Simulation summary

VO2(R), Sn atom occupying a vanadium lattice site (Sn(V)), 1/8 substitution / r2SCAN+rVV10 / DOS near E_F (about ±0.4 eV) 0.374 states/eV per atom / spin polarisation of the electronic states near the Fermi level 99.75 % / total magnetization of the cell 7 μ_B / maximum atom-resolved spin moment 1.178 μ_B
BaCu2P2 (Cmme), Te atom occupying a P lattice site (Te(P)) (4-fold site), 1/12 substitution / GGA-PBEsol (remark: doubtful: it relaxed to a cell whose proportions differ from the given one's by over 8%) / DOS near E_F (about ±0.4 eV) 0.343 states/eV per atom
Y3AuZn2Al2Ga (Amm2) / r²SCAN / average volume per atom 20.2 Å3/atom
MgCd2Zn2S5 (Cm), (010) surface, thickness t = 7.9 Å / HISS+SOC / theoretical direct gap E_g,dir 3.768 eV
K3Sb2 (C2/c), (110) surface, 19.3 Å film / r2SCAN+rVV10 / work function 1.92 eV
Sr2CuGe2O7 (P-421m), (100) surface, 8.3 Å film / r²SCAN / maximum atom-resolved spin moment 0.576 μ_B
Ge3SnSiC3 (Cm) / GGA-PBEsol / average volume per atom 14.8 Å3/atom
CaLaCuTe3 (P21/m), (010) surface, thickness t = 8.6 Å / TM / theoretical direct gap E_g,dir 1.368 eV
Sc8CS4 (R-3m), neutral C interstitial, 26-atom cell / r²SCAN / largest displacement of a host atom 0.186 Å
ordered Hf0.5Zr0.5Fe2 (F-43m) / r²SCAN / DOS near E_F (about ±0.4 eV) 0.527 states/eV per atom / spin polarisation of the electronic states near the Fermi level 0.65 % / maximum atom-resolved spin moment 2.406 μ_B
ordered ZnSe0.75Te0.25 (I-42m), neutral Zn antisite on the Te site (Zn(Te)), 32 atoms per supercell / r²SCAN (remark: doubtful: the moment doesn't fit the electron count, so bands are partly filled on this k-mesh) / theoretical largest eigenvalue gap in the neighborhood of the Fermi level 0.766 eV / theoretical electronic gap between occupied and empty levels 0.000 eV
Ca2SnGeSe4 (P2/m), neutral Sn vacancy, 32-atom cell, from the pure elements / PET-MAD-S 1.6 (machine-learned potential) / defect formation enthalpy ΔH_f 1.11 eV
Pd2Si (P4/nmm), (100) surface, thickness t = 5.6 Å / GGA-PBEsol / work function 4.65 eV [experiment: Pd2Si (P-62m): work function = 5.1 eV (approximate mid-value of reported values)]
Au3Cu2In (Cmmm), (010) surface, 6.5 Å film / r2SCAN+SOC / DOS near E_F (about ±0.2 eV) 0.311 states/eV per atom
Zn4AuP7 (P1), middle pair / r²SCAN / lattice constant a 7.297 Å / b-axis lattice constant 7.587 Å / lattice parameter c 8.695 Å / minimum distance between the two gold atoms 2.908 Å
La2Au3AgAl4 (C222) / optB86b-vdW / DOS near E_F (about ±0.4 eV) 0.553 states/eV per atom
Sr2Zn4AlGe3 (P-4m2), neutral Al antisite on the Zn site (Al(Zn)) (site 1 of 3), 30 atoms per supercell / r2SCAN+SOC / DOS near E_F (about ±0.4 eV) 0.202 states/eV per atom
Mg3SSe2 (Cc), (010) surface, thickness t = 12.4 Å / N12-SX / E_vac − E_CBM 2.65 eV
In3GaAl3N7 (Cm), neutral N self-interstitial (N(i)), 42-site supercell, all Δμ = 0 relative to the elemental phases / r²SCAN / defect formation enthalpy ΔH_f 3.71 eV
ScCuIn (P-62m), (10-10) surface, 12.7 Å film / HSE (remark: doubtful: it includes the strain energy of another functional's geometry) / surface energy per unit area 1.50 J m-2
Sc6Hf3TiN8 (Cm) / r²SCAN / mean interatomic distance between hafnium and its 6 nearest neighbouring atoms 2.240 Å / mean interatomic distance between titanium and its 6 nearest neighbouring atoms 2.211 Å
hafnon (HfSiO4), Zn atom occupying a Si lattice site (Zn(Si)), 1/8 substitution / DFT-LDA / theoretical largest eigenvalue gap in the neighborhood of the Fermi level 4.930 eV / theoretical electronic gap between occupied and empty levels 0.020 eV [experiment: undoped HfSiO4 (amorphous): band gap = 6.0 eV]
Y3FeAl3Si2 (P-62m), Ga atom occupying a Si lattice site (Ga(Si)), 1/6 substitution / HSE / ΔE_sub 0.61 eV
ZrSn3S8 (P3m1), P atom occupying a S lattice site (P(S)) (site 4 of 8), 1/24 substitution / RS-DDH / theoretical largest eigenvalue gap in the neighborhood of the Fermi level 1.174 eV / theoretical electronic gap between occupied and empty levels 1.174 eV / total magnetization of the cell 1 μ_B / maximum atom-resolved spin moment 0.300 μ_B